[PBEsol] m-HfO2(-111) surface without adsorbates, band of the umbrella of CH3 bonded to N (mixed with the antisymmetric deformation of CH3 bonded to N; 2 modes per cell) at the reacting site after the step SiMe3(NMe2) → SiMe3* + NMe2*, cell area 1.3 nm² (remark: not checked against measurements; the product may have lower forms; rough, from few k-points): in-plane IR intensity per cell (x + y) = 11 km/mol
[a collision-limit estimate on r2SCAN-D4//PBE0-D3(BJ)] gas-phase reaction InF3(NH2Me) → InF3 + MeNH2 (remark: not checked against measurements): upper-bound log10 k(p→∞) at 200 °C, with k in s⁻¹ = 0.6, upper-bound log10 k(p→∞) at 300 °C, with k in s⁻¹ = 3.5, upper-bound log10 k(p→∞) at 400 °C, with k in s⁻¹ = 5.6
[DD-r2SCAN] α-quartz SiO2 in P3221, Pt on Si's site, net spin 2 μB at charge 0 and 1 μB at charge -1 (remark: such values missed their lab check): emission linewidth at 0 K for electron capture by the 0 charge state = 0.56 eV, emission linewidth at 0 K for hole capture by the -1 charge state = 0.56 eV
[r2SCAN+rVV10 on rescaled rev-vdW-DF2 geometries] single bromine atom substituted into the rhodium lattice 4.3 Å beneath the (111) face (remark: the same calculation in rev-vdW-DF2 missed its lab check on pure metals; the slab may have a lower magnetic state): Br-for-Rh substitutional energy with μ(Br) = E(HBr, gas) − ½E(H2, gas) and μ(Rh) = E(solid Rh) per atom = 3.44 eV